{"formula": "(101)-oriented alpha-cristobalite SiO2 with 4.9 Q3 Si-OH surface sites per nm²", "case": "band of the O-H stretch of weakly hydrogen-bonded OH bonded to Si (the lower in wavenumber of 2 such; one mode per cell) at the reacting site before the step O-H* + Hf(MeCp)2Me(OMe) → O-Hf(MeCp)2(OMe)* + CH4, 1.6 nm² cell", "xc": "r²SCAN+rVV10", "remark": "such values missed their lab check in r2SCAN+rVV10", "ω_harm [cm-1]": 3697, "vibrational wavenumber in the harmonic approximation with hydrogen exchanged for deuterium [cm-1]": 2693}